{"formula": "c-In2O3", "case": "pair made of a tin-for-indium substitution and an indium monovacancy, charge -1, spin 1/2, on the In site with 6 O at a mean 2.18 Å and the In site with 6 O at a mean 2.19 Å, about C1 symmetry, nucleus: In with 6 O at 2.11 to 2.24 Å, 2.23 Å from the atom with the most spin", "xc": "r2SCAN on HSE06 geometries", "remark": "this charge is never the stable one; the isotropic part lacks core polarization", "¹¹⁵In isotropic hyperfine constant [MHz]": -150, "anisotropic ¹¹⁵In hyperfine interaction constant b (A∥ = a + 2b) [MHz]": 0.99}